*MoOF3 → *MoOF2 + *F over Mo(111); r²SCAN+rVV10//rev-vdW-DF2 (remark: the same calculation in rev-vdW-DF2 missed its lab check; no saddle was found on the path; the top lies below the separated reactants or products); maximum energy along the proposed reaction path, relative to the adsorbed reactant: -0.01 eV
the reaction Ru(cyclo[C(CH(CH3)2)CHCHC(CH2)CHCH])(chd)* → Ru(chd)* + cyclo[C(CH(CH3)2)CHCHC(CH2)CHCH]* on Ru(0001), chd: 1,3-cyclohexadiene; r²SCAN+rVV10//rev-vdW-DF2 (remark: this method puts whole depositions too far uphill); reaction energy with each species adsorbed separately: -0.29 eV